Computed values

amorphous SiO2 with 4.1 Si-CH3 per nm², reaction HfCp(NMe2)3 → Hf(C5H5)(NMe2)2* + NMe2* (opening one of the surface's Si-O bonds; HfCp(NMe2)3 = (cyclopentadienyl)tris(dimethylamido)hafnium), 1.45 nm² cell, gas at 10 Pa
functional: transition-state theory on ωB97M-V//r2SCAN+rVV10
remark: r2SCAN+rVV10 missed its lab check on sticking probabilities; an unconfirmed saddle; may include the release of crowding strain; one patch of a glass that a learned potential made; the slab may have a lower form; with estimated vibrations
Arrhenius parameter Ea for the rate constant from the adsorbed state at 250 °C: 1.00 eV
log k (base 10, k in s⁻¹) for the surface reaction from the adsorbed state at 250 °C: 2.4
log10 of the backward rate constant (s⁻¹) at 250 °C: 5.7
log10(r_fwd / s⁻¹) per site at 250 °C, reverse reaction neglected: -5.1

NH₂/NH-terminated amorphous Si₃N₄ (4.3 NH₂/nm², 4.3 NH/nm²), reaction Ru(tmm)(CO)3 → Ru(tmm)(CO)2* + CO (Ru(tmm)(CO)3 = tricarbonyl(trimethylenemethane)ruthenium), 1.16 nm² supercell, gas pressure 10 Pa
functional: transition-state theory on optB88-vdW//r2SCAN+rVV10
remark: r2SCAN+rVV10 missed its lab check on sticking probabilities; its edge-sharing tetrahedra may be unusually reactive; one patch of a glass that a learned potential made; the slab has a lower form
Arrhenius parameter Ea for the rate constant from the adsorbed state at 250 °C: 1.46 eV
log k (base 10, k in s⁻¹) for the surface reaction from the adsorbed state at 250 °C: -1.1
log10 of the backward rate constant (s⁻¹) at 250 °C: 5.6
log10 of the reactive sticking coefficient at 250 °C: -11.8